Calculated properties

Sn2PtS2Se4 (space group P3m1); rVV10; shear modulus (Hill average) 20.43 GPa; Young's modulus (Hill average) 52.67 GPa; elastic constant C11 118.3 GPa; elastic constant C12 38.89 GPa; elastic constant C13 24.94 GPa; elastic constant C33 34.80 GPa
PbGe2Si2 (space group Imm2); PET-OMAD-S (machine-learned potential); shear modulus (Hill average) 26.76 GPa; Young's modulus (Hill average) 69.81 GPa; Poisson's ratio (Hill average) 0.304; longitudinal speed of sound in a polycrystal 4.156 km/s; transverse speed of sound in a polycrystal 2.204 km/s; elastic Debye temperature 252.1 K
NaAg2TiF7 (space group Cm); DFT-PBEsol; shear modulus (Hill average) 14.01 GPa; Young's modulus (Hill average) 37.82 GPa; highest zone-centre vibration of the computed cell 535.1 cm⁻¹; Poisson's ratio (Hill average) 0.350; longitudinal speed of sound in a polycrystal 3.538 km/s; transverse speed of sound in a polycrystal 1.698 km/s
Mg3HgO4 (space group P-6m2); SevenNet-0 (machine-learned potential); shear modulus (Hill average) 30.34 GPa; Young's modulus (Hill average) 83.73 GPa; elastic constant C11 157.8 GPa; elastic constant C12 127.2 GPa; elastic constant C13 83.73 GPa; elastic constant C33 150.4 GPa
Ba4Mg2BiAsSb2 (space group Pm); PET-MAD-S 1.6 (machine-learned potential); shear modulus (Hill average) 12.69 GPa; Young's modulus (Hill average) 32.67 GPa; Poisson's ratio (Hill average) 0.287; longitudinal speed of sound in a polycrystal 2.906 km/s; transverse speed of sound in a polycrystal 1.587 km/s; elastic Debye temperature 158.0 K
AuGa2AlAs4 (space group I-42m); GFN1-xTB (tight binding); shear modulus (Hill average) 14.47 GPa; Young's modulus (Hill average) 40.14 GPa; elastic constant C11 68.31 GPa; elastic constant C12 54.03 GPa; elastic constant C13 53.29 GPa; elastic constant C33 77.53 GPa
AgGa3As2Se2 (space group P-4m2); DFT-PBEsol; shear modulus (Hill average) 27.34 GPa; Young's modulus (Hill average) 71.78 GPa; elastic constant C11 108.4 GPa; elastic constant C12 30.16 GPa; elastic constant C13 51.07 GPa; elastic constant C33 93.92 GPa
InAl4P5 (space group R3m); GFN1-xTB (tight binding); shear modulus (Hill average) 33.35 GPa; Young's modulus (Hill average) 86.21 GPa; elastic constant C11 118.1 GPa; elastic constant C12 46.34 GPa; elastic constant C13 40.38 GPa; elastic constant C33 132.6 GPa